Computed values

[DD-PBE0 on HSE06 geometries] diamond cubic Si, substitutional Sc impurity (Sc_Si), charge 0, spin 1/2, about Cs symmetry, nucleus: Si with 4 Si at 2.35 to 2.36 Å, 7.19 Å from the atom with the most spin (remark: sensitive to the k-mesh): ∫(ρ↑ − ρ↓) dV over the atom's Voronoi cell = 0.009 electrons